Compound, Space group, Case, Theory, Remark, Result, experiment
anti-NiAs-type NbN, -, at 12 GPa, DFT (PBEsol), -, lattice constant a 2.927 Å; lattice constant c 5.447 Å; density 8.788 g/cm³; mean distance to the nearest neighbour 2.170 Å; shortest distance from Nb to its first shell of neighbours 2.170 Å; longest distance from Nb to its first shell of neighbours 2.170 Å, "NbN (fcc, Fm-3m) at ambient pressure: density 8.4 g/cm³ (298 K); NbN (δ', hexagonal, P63/mmc) at ambient pressure: a = 2.965, c = 5.535 Å"
3C-SiC, "F4̄3m, #216", -, HSEsol, -, calculated band gap 2.19 eV, "band gap 2.39 eV (3C, 298 K)"
HfMoN₂, "P6̄m2, #187", -, DFT (PBEsol), without LO-TO splitting, highest zone-center phonon frequency 537 cm⁻¹, -
B1 SrSe, -, "+1.5% uniaxial strain along [001], other dimensions held", optB86b-vdW, -, calculated smallest direct gap 2.743 eV, "unstrained SrSe (NaCl type, Fm-3m): smallest direct gap 4.47 eV (single crystal, 2 K, direct gap at X point)"
Sn₃PbO₈, "Immm, #71", -, HSE06+D3(BJ), doubtful: it includes the strain energy of another functional's geometry, energy of mixing from PbO2 and SnO2 in the P42/mnm structure 12.48 meV/atom, -
rocksalt PbTe, "Fm3̄m, #225", at 3 GPa, HSE06 hybrid DFT, -, calculated band gap 0.93 eV, "PbTe (rock-salt, Fm-3m) at ambient pressure: band gap 0.3 eV"
smithsonite (ZnCO3), R-3c, at 10 GPa, HSE06@PBE, -, calculated smallest direct gap 7.038 eV, -
TiWRuAl, "F4̄3m, #216", -, DFT-LDA, -, density of states within about 0.2 eV of the Fermi level 1.034 states/eV per atom; mean Fermi velocity 3.600 10⁵ m/s, -